First-principles data

At the r²SCAN+rVV10 level, a Cl atom (bonded to Hf, and to Pd of the surface; one of 3 alike) of intact adsorbed HfCl4 on clean Pd(111) surface (coverage 0.95 per nm²) shows a bond length Cl-Hf of 2.46 Å, a bond length Cl-Pd (to the surface) of 2.43 Å and a height above the adsorbate-free surface's top heavy atom of 2.4 Å.
At the r²SCAN+rVV10 level, an Au dopant on a Bi site in rhombohedral Bi<sub>2</sub>Te<sub>3</sub> [R-3m] (remark: this charge state isn't settled) shows a distance from the Au atom to its nearest neighbour, Te (charge +2) of 2.71 Å, a displacement of the Au atom from the lattice site (charge +2) of 0.34 Å, a distance from the Au atom to its nearest neighbour, Te (charge 0) of 2.73 Å, a displacement of the Au atom from the lattice site (charge 0) of 0.25 Å, a distance from the Au atom to its nearest neighbour, Te (charge -2) of 2.65 Å and a displacement of the Au atom from the lattice site (charge -2) of 1.32 Å.